Simulation summary

## Hf$_6$Ga$_2$Al (P-62m)
DFT-r2SCAN results
quadrupole coupling size (Al): 1.24 MHz
highest NQR line (Al): 0.373 MHz

## Ba$_2$AsS$_3$Cl (Pnma)
r²SCAN+rVV10 results
quadrupole coupling size (Cl): 4.32 MHz
highest NQR line (Cl): 2.16 MHz

## MnNi6In (P4/mmm)
DFT-r2SCAN results
quadrupole coupling size (In): 15.5 MHz
highest NQR line (In): 2.58 MHz

## SrAu$_2$InAl (P4/nmm)
DFT-r2SCAN results
quadrupole coupling size (In): 94.1 MHz
highest NQR line (In): 15.7 MHz
field gradient Vzz (Al): -0.73 ×10²¹ V/m²
field gradient's asymmetry (Al): 0.00
quadrupole coupling size (Al): 2.58 MHz
highest NQR line (Al): 0.774 MHz